First-principles data

1. bare AlN(10-10), C atom (in CH3O; bonded to 3 H and O) of reacted MeOH (split into CH3O (on Al) and H (on N)), coverage 1.08 per nm²: r2SCAN ΔSCF on r2SCAN+rVV10 geometries (remark: not checked against measurements; other products may be lower) BE(C 1s) − BE(1s of C bonded to 3 H and O in gaseous MeOH) -2.09 eV, initial-state part of the C 1s shift (relative to C bonded to 3 H and O in gaseous MeOH) -0.67 eV, final-state (screening) part of the C 1s shift (relative to C bonded to 3 H and O in gaseous MeOH) -1.42 eV
2. bixbyite In2O3 (Ia-3), F on O's site, charge +1, C1 symmetry: HSE06 at r2SCAN's lattice mean F–In distance (defect F to 2 In neighbours) 2.263 Å
3. 5-layer stack of MoS2 in AbA CaC AcA CaC AcA stacking, site order: bottom to top, uppercase = anion: rev-vdW-DF2 with spin-orbit coupling (remark: not checked against measurements) difference in mean electrostatic potential at the atomic sites (layer 2 minus layer 1, counted from the bottom) 69.8 mV, difference in mean electrostatic potential at the atomic sites (layer 3 minus layer 2, counted from the bottom) -0.2 mV, difference in mean electrostatic potential at the atomic sites (layer 4 minus layer 3, counted from the bottom) -0.1 mV, difference in mean electrostatic potential at the atomic sites (layer 5 minus layer 4, counted from the bottom) -8.7 mV
4. gas-phase reaction Al(Me-amd)I2 → AlI2 + Me-amd, Me-amd: N,N'-dimethylacetamidinate: r2SCAN+rVV10//PBE0-D3(BJ) (remark: not checked against measurements) ΔH_rxn at 298 K 472.8 kJ mol⁻¹
5. on Ru(0001), the step Ru(cyclo-CH2CHCHCHCHCH)(C6H6)(a) → Ru(C6H6)(a) + cyclo-CH2CHCHCHCHCH(a): harmonic transition-state theory on RPBE//rev-vdW-DF2 (remark: the barrier may be far too high, as the path may not begin at the reactant's lowest pose) log₁₀ of the forward rate constant kf (s⁻¹) at 200 °C 12.5, log₁₀ of the forward rate constant kf (s⁻¹) at 300 °C 12.8, log₁₀ of the forward rate constant kf (s⁻¹) at 400 °C 13.1, log10 of the reverse rate constant in s⁻¹ at 300 °C, per site at unit coverages 0.1
6. Ti at the Σ13 (431)[-111] STGB in bcc Mo, substitutional at a Mo site 3.5 Å from the GB plane, one solute per 1.01 nm²: r²SCAN (remark: this method missed its lab check) segregation energy relative to a substitutional site in bulk Mo (negative = favorable segregation) 0.18 eV
7. hexagonal titanium silicocarbide (Ti3SiC2) (#194), copper diffusing by the vacancy mechanism, substitutional on the Si site, paired with V_Si: HSE06 on r2SCAN geometries (remark: not checked against measurements; a hybrid on so coarse a k-mesh is unreliable in a metal; activation energies built on it missed their lab check) in-plane migration barrier, (001) plane 0.84 eV
8. gas-phase reaction In(iPr)3 → In(iPr)2 + iPr: a collision-limit estimate on r2SCAN-D4//PBE0-D3(BJ) (remark: not checked against measurements) log10(k∞,max/s⁻¹) at 200 °C -0.5, log10(k∞,max/s⁻¹) at 300 °C 3.0, log10(k∞,max/s⁻¹) at 400 °C 5.4
9. Si(111), with one H on each top Si atom, after replacing 7.8 H per nm² by Cl, removal of one surface atom as SiCl(g), 1.15 nm² cell: r2SCAN+rVV10 (remark: not checked against measurements; an upper bound) lowest removal energy found among the sites, with any ligands supplied by the surface 6.27 eV
10. diamond-cubic germanium (#227), substitutional gold atom, defect charge -1, concentration 1e20 cm⁻³, carrier-phonon scattering not included: r2SCAN + T-matrix and Boltzmann transport (remark: this method missed its lab check on dopants that give free carriers; rough, as its electronic state depends on the k-points; sensitive to a small gap between the defect's levels) average phonon-defect scattering rate at 0.5 THz due to force-constant changes only 0.58 ns⁻¹, average phonon-defect scattering rate at 1 THz due to force-constant changes only 25 ns⁻¹, average phonon-defect scattering rate at 1.5 THz due to force-constant changes only 180 ns⁻¹, average phonon-defect scattering rate at 2 THz due to force-constant changes only 120 ns⁻¹, average phonon-defect scattering rate at 3 THz due to force-constant changes only 70 ns⁻¹, average phonon-defect scattering rate at 4 THz due to force-constant changes only 17 ns⁻¹
11. V_O with 2 added F near the a-HfO2/a-InGaZnO4 interface, 2.4 Å from interface 1 on the amorphous InGaZnO4 side: HSE06 (remark: one site in one model; includes a wider rearrangement of the stack; a lower structure may be missing; not checked against measurements) E_bind(2 F) referenced to free atoms, positive for binding, at EF = EV of a-InGaZnO4 2.91 eV, EB (positive = exothermic binding) from 2 atomic F, midgap EF in a-InGaZnO4 5.53 eV, binding energy against dissociation into 2 free F atoms (positive = bound), at EF = EC of amorphous InGaZnO4 8.15 eV
12. the gas-phase reaction CH3I → CH2I + H: r2SCAN-D4//PBE0-D3(BJ) reaction enthalpy for bond cleavage at 298 K 400.9 kJ mol⁻¹